First-principles data

Within r²SCAN+rVV10, CF₂/GaP(110), clean surface (associative (non-dissociative) adsorption at 0.80 nm⁻²) (remark: a bond of the surface opens) is found to have a d_min(C_ads-Ga_surf) of 1.98 Å, a d_min(C_ads-P_surf) of 1.90 Å and a largest adsorption-induced change in C-F bond length of 0.094 Å.